First-principles data

1. Ag3 Au1 Mg1 in Cmcm: PBEsol+D3(BJ) (remark: doubtful: it includes the strain energy of another functional's geometry) enthalpy of formation -0.21 eV atom⁻¹
2. SrRh2Ga2 in Fddd: HSE06 hybrid DFT (remark: doubtful: it includes the strain energy of another functional's geometry) enthalpy of formation -0.86 eV atom⁻¹
3. Mo3 O8 Zn2 in P63mc: r2SCAN meta-GGA (remark: doubtful: this method may have relaxed the cell to another structure than the given one) enthalpy of formation -1.94 eV atom⁻¹
4. Cu3 Pt2 in P4/mmm: HSE06 hybrid DFT enthalpy of formation -0.16 eV atom⁻¹
5. Cd1 Sb2 Sn1 Sr1 in Cmc21: r2SCAN meta-GGA enthalpy of formation -0.49 eV atom⁻¹
6. Ag1 Au6 In3 in P21/m: rev-vdW-DF2 (remark: doubtful: it includes the strain energy of another functional's geometry) enthalpy of formation -0.11 eV atom⁻¹
7. As1 Cl1 Se1 in P21/m: rev-vdW-DF2 enthalpy of formation -0.44 eV atom⁻¹
8. Hg4 Pd3 Zr1 in I4/mmm: HSE06 hybrid DFT (remark: doubtful: it includes the strain energy of another functional's geometry) enthalpy of formation -0.18 eV atom⁻¹
9. Ag1 Ir1 Ni2 O6 in R3: DFT-LDA (remark: doubtful: it includes the strain energy of another functional's geometry) enthalpy of formation -0.85 eV atom⁻¹
10. Ni3Cu4 in R3m: TM (remark: doubtful: it includes the strain energy of another functional's geometry) enthalpy of formation 0.02 eV atom⁻¹
11. Al8 Ir5 Pt2 Rh1 in Fmmm: r²SCAN+SOC (remark: doubtful: it includes the strain energy of another functional's geometry) enthalpy of formation -1.00 eV atom⁻¹
12. O2 Pb1 in C2/m: r2SCAN meta-GGA enthalpy of formation -0.92 eV atom⁻¹ [measured: O2 Pb1 (β, tetragonal, P42/mnm): formation enthalpy = -276.6 kJ/mol (298 K)]